| crystal | system | theory | remark | mean E − E_VBM of the Zr d level in the CB [eV] | E_bottom(Zr d level in CB) − EV [eV] | Zr d-level top in the CB (relative to VBM) [eV] | degree of filling of the Zr d-derived band lying in the conduction band [%] | projection of the conduction-band Zr d level onto the Zr atom [%] |
|---|---|---|---|---|---|---|---|---|
| Zn2SnO4 (P4122) with Zr on 6.25% of the Sn sites (7.7×10²⁰ cm⁻³) | periodic array of neutral dopants, at the undoped r2SCAN lattice, no spin-orbit coupling | DFT-r2SCAN | not checked against measurements | 5.18 | 4.78 | 5.49 | 0.0 | 47 |